{"formula": "the gas-phase ion-pair formation e⁻ + HfCl3(dmp) → HfCl3⁻ + dmp⁺ (rearranged) + e⁻", "case": "dmp: 3-dimethylaminopropyl", "xc": "PBE0-D3(BJ)//ωB97X-D3(BJ)", "remark": "not checked against measurements", "thermochemical threshold E_th(0 K) [eV]": 7.86}
{"formula": "aluminum arsenide", "sg": "F4̄3m", "case": "Be on Al's site at the antiphase boundary on (110), with an in-plane translation away from the ideal structure, q = -1", "xc": "r²SCAN", "shortest interatomic distance from Be at the site adjacent to the fault plane (closest site) [angstrom]": 2.285, "nearest-neighbor distance of Be far from the fault [angstrom]": 2.299}
{"formula": "aqueous conversion of [Co(C2H8N2)(H2O)4]³⁺ (octahedral, singlet, ligand bound by 2 amine N) to [Co(C2H8N2)(H2O)5]³⁺ (octahedral, quintet, ligand bound by 1 amine N)", "case": "balanced by liquid water; ligand, in any protonation state: ethylenediamine", "xc": "r2SCAN-D4/SMD//B3LYP-D4 with no outer waters", "remark": "not checked against measurements", "standard Gibbs free energy change at 25 °C [kJ mol⁻¹]": 98.1}
{"formula": "In-Ga-Zn oxide (amorphous, 1:3:6 metal atomic ratio)", "case": "Zn atom (bonded to 4 O; 3.67 Å from the defect) at interstitial H (charge -1; as a hydroxyl; nearest metals Zn at 2.4 Å, Ga at 2.4 Å, Zn at 2.6 Å, Ga at 2.9 Å and Zn at 3.2 Å)", "xc": "r²SCAN", "remark": "such values missed their lab check; a learned potential made the glass; it may ionize in a larger cell; metals trap two of the electrons, and in HSE06 such forms are almost never as stable as charge +1", "⁶⁷Zn quadrupolar coupling constant C_Q [MHz]": 34.4, "electric field gradient asymmetry parameter": 0.61}
{"formula": "In-Ga-Zn oxide (amorphous, 2:1:2 metal atomic ratio)", "case": "O atom (bonded to 2 In and 1 Ga; to 2 In, 1 Ga and 1 Zn without the defect; 2.80 Å from the defect) at an O vacancy holding two H (charge 0; as two H on metals; the missing O was bonded to 3 In and 1 Ga; nearest metals Ga at 1.9 Å, In at 2.3 Å, In at 2.6 Å, In at 2.6 Å and Ga at 3.3 Å)", "xc": "HSE06 on r2SCAN geometries", "remark": "such values missed their lab check; a learned potential made the glass", "¹⁷O C_Q [MHz]": 3.59}
{"formula": "isolated neutral He–Lu diatomic system", "case": "lowest electronic state found, unrestricted calculation", "xc": "scalar-relativistic r2SCAN", "total spin squared ⟨S²⟩ at an interatomic distance of 0.1 Å": 4.26, "total spin squared ⟨S²⟩ at an interatomic distance of 0.125 Å": 4.24, "total spin squared ⟨S²⟩ at an interatomic distance of 0.15 Å": 4.19, "total spin squared ⟨S²⟩ at an interatomic distance of 0.2 Å": 4.04, "total spin squared ⟨S²⟩ at an interatomic distance of 0.25 Å": 3.93, "total spin squared ⟨S²⟩ at an interatomic distance of 0.3 Å": 3.77}
{"formula": "Cu at the Σ5 (210)[001] symmetric tilt grain boundary in fcc Ir", "case": "substituting on the most open Ir site, one solute atom per 0.83 nm²", "xc": "r²SCAN", "remark": "this method missed its lab check", "energy change on moving the solute from a substitutional site in bulk Ir to the segregation site [eV]": -0.09}
{"formula": "the aqueous cleavage of the Si-Br bond of Si(SiH3)3-Br (a cluster model of silicon after a halogen's etch) by NH3", "case": "3 further explicit waters, etchant at 1 mol/L, associative path", "xc": "ωB97M-V/SMD//B3LYP-D4", "remark": "this method missed its lab check; no saddle was found, so a constrained structure stands in for it", "G_rel(TS2) at 25 °C (Si–Br bond rupture, isolated reactants = 0) [kJ mol⁻¹]": 29.1}
{"formula": "amorphous WO3 with 4.1 OH per nm² (a model of tungsten's native oxide)", "case": "tetrakis(tert-butoxo)hafnium adsorbed, 1.46 nm² cell", "xc": "transition-state theory on optB88-vdW//r2SCAN+rVV10", "remark": "not checked against measurements; one patch of a glass that a learned potential made", "Arrhenius parameter E_a of molecular desorption at 250 °C [eV]": 1.68, "log10 of the molecular desorption rate constant in s⁻¹ at 150 °C": 0.9, "log10 of the molecular desorption rate constant in s⁻¹ at 250 °C": 4.7, "log10 of the molecular desorption rate constant in s⁻¹ at 350 °C": 7.3, "log10 of the molecular desorption rate constant in s⁻¹ at 450 °C": 9.2}
{"formula": "Σ5 (310)[001] symmetric tilt coincidence-site-lattice boundary in CsCl-type RhAl with Ta occupying the Rh site", "case": "solute coverage of one atom per 0.84 nm²", "xc": "RPBE", "remark": "not checked against measurements", "free-surface minus interface segregation energy per solute atom (Rice-Wang, negative = embrittling), with the most stable site on either fracture surface [eV]": 0.59}
{"formula": "Si dangling bond (backed by two Si and one O) near the interface of SiO2 on Si(001) (model 3)", "case": "0.7 Å into the Si from interface 2, total charge +1, reaction: Si-H + H on an anion → bare Si + H2", "xc": "HISS", "remark": "one path at one site in one model; the H2 is bound to the site; the same calculation in HSE06 missed its lab check", "ΔE‡ (forward) [eV]": 0.27, "activation energy of the reverse reaction [eV]": 0.08, "ΔE_rxn [eV]": 0.19}
{"formula": "gaseous MoH(CO)2⁺", "case": "cation of: dicarbonylhydridomolybdenum", "xc": "ωB97M-V//ωB97X-D3(BJ)", "remark": "a ground state's spin is unsure", "ground-state multiplicity": 3}
{"formula": "germanium", "case": "substitutional Mo (Mo_{Ge}), charge state 0, 2 unpaired spins, defect concentration 1e20 cm⁻³, at 300 K in the relaxation time approximation", "xc": "HSE06 (partly with r2SCAN force constants) + T-matrix and Boltzmann transport", "remark": "the same calculation in r2SCAN missed its lab check; leaves out scattering by the defect's spin or reorientation; from a small supercell, whose images affect the defect strongly", "phonon frequency at 50% cumulative lattice thermal conductivity [THz]": 1.1, "phonon mean free path at 50% cumulative thermal conductivity [nm]": 740}
{"formula": "gaseous IrBr3", "case": "name: iridium tribromide", "xc": "ωB97M-V//ωB97X-D3(BJ)", "remark": "not checked against measurements", "vertical ionization energy [eV]": 9.36, "E(neutral) − E(anion) with both at the neutral equilibrium geometry [eV]": 3.35}
{"formula": "substitutional N at the O site in a-InGaZnO with In:Ga:Zn = 2:3:1", "case": "fourfold-coordinated O site, originally 1.86 Å from Ga, 2.05 Å from Zn, 2.10 and 2.30 Å from two In", "xc": "HSE06", "remark": "a learned potential made the glass; not checked against measurements, and a related check on crystals missed; one site in one model", "(+/-) level relative to the valence band maximum [eV]": 1.73}
{"formula": "As on the Si site at the (111) twin boundary in MnP-type NiSi", "case": "solute coverage of one atom per 1.14 nm²", "xc": "PBEsol", "remark": "not checked against measurements; the cut leaves faces that lie above the crystal's plain ones", "free-surface minus interface segregation energy per solute atom (Rice-Wang, negative = embrittling), with the most stable site on either fracture surface [eV]": -1.04}
{"formula": "In-Ga-Zn oxide (amorphous, 10:1:1 metal atomic ratio)", "case": "In atom (bonded to 6 O; to 5 O without the defect; 2.51 Å from the defect) at interstitial H (charge +1; as a hydroxyl; nearest metals In at 2.5 Å, In at 2.6 Å, In at 2.8 Å, In at 2.9 Å and In at 2.9 Å)", "xc": "r²SCAN", "remark": "not checked against measurements; a learned potential made the glass; the structure isn't a minimum in HSE06; includes a lasting rearrangement of the glass; without the cell's charged background, about 0.2 eV higher per unit of positive charge; with the core hole its sign may differ", "initial-state chemical shift of the In 1s binding energy from its mean in the defect-free film [eV]": 0.13, "initial-state ΔBE(In 1s) vs. the same atom without the defect [eV]": 0.15}
{"formula": "gaseous InCl3(OH2)", "case": "name: aquatrichloroindium", "xc": "ωB97X-D3(BJ)", "charge on the In atom from Hirshfeld population analysis (HPA) [e]": 0.58, "algebraically smallest Hirshfeld charge of an individual chlorine atom [e]": -0.27, "most positive Hirshfeld charge on a single Cl atom [e]": -0.25, "Hirshfeld charge on the aqua ligand [e]": 0.22}
{"formula": "a shorted capacitor of tetragonal (P4mm) PbTiO3 (001) between Ir(001) electrodes", "case": "17 cation planes thick, ending in PbO, fcc Ir strained to fit the film, abrupt single-domain model, at the interface that the polarization points toward", "xc": "r2SCAN+rVV10", "remark": "not checked against measurements", "areal density of Pb(film)–Ir(electrode) contacts [per nm²]": 6.6, "minimum distance between Pb in the film and Ir in the electrode [angstrom]": 2.72, "mean contact distance d(Pb_film–Ir_electrode) [angstrom]": 2.72}
{"formula": "B-doped Si₃Ge (P-4m2, 1.5×10²¹ cm⁻³, 4.17% of Si sites substituted)", "case": "ordered alloy, periodic array of neutral dopants, site beside 4 Si, at the undoped r2SCAN lattice, site symmetry -42m, no spin-orbit coupling", "xc": "TASK on r2SCAN geometries", "remark": "not checked against measurements", "calculated band gap of the pristine host [eV]": 0.756}
{"formula": "quartz (silicon dioxide)", "sg": "P3₂21", "case": "C on the O site neighboring B on the Si site (C_{O}–B_{Si}), charge -1, spin 1, about C1 symmetry, nucleus: Si with 3 O at 1.63 to 1.64 Å and 1 C at 1.78 Å, 1.78 Å from the atom with the most spin", "xc": "PBEsol on HSE06 geometries", "site spin magnetisation (Voronoi-cell integration) [electrons]": 0.094}
{"formula": "cubic indium(III) oxide", "case": "In vacancy neighboring Mg on the In site (V_{In}–Mg_{In}), charge -1, spin 1/2, on the In site with 6 O at a mean 2.18 Å and the In site with 6 O at a mean 2.19 Å, about C1 symmetry, nucleus: Mg with 5 O at 2.05 to 2.15 Å, part of the defect, 2.52 Å from the atom with the most spin", "xc": "DD-PBE0 on HSE06 geometries", "²⁵Mg nuclear quadrupole coupling constant [MHz]": 7.97, "site spin magnetisation (Voronoi-cell integration) [electrons]": 0.000}
{"formula": "otherwise bare Si(001)-(2×1)", "case": "reaction H* + H* → H2(g) (recombinative desorption) at facing atoms of two dimer rows (Si-H and Si-H), lateral cell area of 2.36 nm²", "xc": "transition-state theory on rev-vdW-DF2//r2SCAN+rVV10", "remark": "r2SCAN+rVV10 missed its lab check on barriers; a bare dimer is flat rather than buckled in some state; a spin crossing wasn't calculated; a state with two lone dangling bonds may have a lower, spin-polarized form; its electronic state is in doubt", "log k (base 10, s⁻¹), 400 °C": -2.7, "log k (base 10, s⁻¹), 600 °C": 1.0, "log k (base 10, s⁻¹), 800 °C": 3.3, "log k (base 10, s⁻¹), 1000 °C": 5.0}
{"formula": "F-covered Mo(100) at a coverage of 1.3 F atoms/nm², starting from the clean surface", "case": "A = 0.79 nm² per surface cell", "xc": "r2SCAN+rVV10", "remark": "a rebuilt layer, which a real surface needn't reach; from a provisional projection; r2SCAN+rVV10's magnetism here may be an artefact", "average back-bond ICOHP to Mo before surface modification (bonds that stay intact, surface Mo that receives 1 added F) [eV]": -2.24, "post-modification mean ICOHP of surviving Mo-Mo back bonds at surface Mo bonded to 1 added F [eV]": -2.15}